[r2SCAN+D4] ordered In0.5Al0.25Ga0.25S0.5Se0.5 (Pm): average electron effective mass = 0.19 m0
[LDA] RbAlHf2S5O (Amm2) (remark: doubtful): average electron effective mass = 0.55 m0
[r2SCAN] thallous oxide (R-3m), two-dimensional crystal, 1 layer: average electron effective mass = 0.13 m0
[PBEsol] ordered Hf0.25Zr0.75O2 (P1): average electron effective mass = 2.40 m0
[PBEsol] ordered PbHf0.5Zr0.5O3 (P4/mmm) (remark: doubtful): average electron effective mass = 0.26 m0
[PBEsol] CsRbMnHgF6 (F-43m) (remark: doubtful): average electron effective mass = 1.31 m0
[PBEsol] ordered K0.25Rb0.75H (Pm-3m): average electron effective mass = 0.50 m0
[PBEsol] Ca6N2AsP (Pmn21): average electron effective mass = 0.40 m0
[PBEsol] ordered K0.25Rb0.75TaO3 (Cm) (remark: doubtful): average electron effective mass = 2.75 m0
[WC] MnNiAs2O6 (R3m): average electron effective mass = 0.73 m0
[LDA] InGaAl4P6 (P3m1): average electron effective mass = 0.34 m0
[LDA] 2H-WSSe (P63mc), sheet, 3 layers: average electron effective mass = 0.57 m0
[PBE+D3(BJ)] W3S4Se2 (Cm): average electron effective mass = 0.54 m0
[r2SCAN] CuInW2O8 (C2/c): average electron effective mass = 1.55 m0
[revPBE] Ta2NbVO10 (Pm) (remark: doubtful): average electron effective mass = 1.73 m0
[PBE+D3(BJ)] ordered GaTeCl0.5I0.5 (P2/m), two-dimensional crystal, 1 layer: average electron effective mass = 0.43 m0
[LDA] Mg2CdZnO4 (P3m1): average electron effective mass = 0.24 m0
[PBE+D3(BJ)] 2H β-gallium(II) selenide: average electron effective mass = 0.11 m0 [measured: electron mass 0.5 m_e (hexagonal, in the basal plane)]
[PBEsol] TiGeSi2N4O2 (P1): average electron effective mass = 1.93 m0
[r2SCAN] LuGaO3 (R3c): average electron effective mass = 0.39 m0
[r2SCAN] AlIn2Ga3P6 (Cm) (remark: doubtful): average electron effective mass = 0.26 m0
[PBEsol] ordered Cd0.2Zn0.8S0.8Te0.1Se0.1 (Pm): average electron effective mass = 0.14 m0
[PBE] ordered Cu2MnSi0.5Ge0.5S4 (Pm) (remark: doubtful): average electron effective mass = 1.34 m0
[PBE] Cs2RbSn3I9 (P-3m1): average electron effective mass = 0.09 m0
[PBE] Sc8InGaAl2N12 (P-1) (remark: doubtful): average electron effective mass = 0.41 m0
[PBE] MgAlInTiN4 (P3m1): average electron effective mass = 0.79 m0
[r2SCAN] ordered Cs0.75K0.25F (Pm-3m): average electron effective mass = 0.46 m0
[r2SCAN+D3(BJ)] Mo3S4SeTe (Cm), two-dimensional crystal, 1 layer: average electron effective mass = 0.52 m0
[PBE+D3(BJ)] Hf4S3Se5 (Cm), sheet, 2 layers (remark: doubtful): average electron effective mass = 0.36 m0
[LDA+U] NiHfO3 (R-3) (remark: doubtful): average electron effective mass = 1.89 m0
[r2SCAN] NaLi3Nb4O12 (C2) (remark: doubtful): average electron effective mass = 2.07 m0
[SCAN] scandium(III) oxide (Pbcn): average electron effective mass = 1.41 m0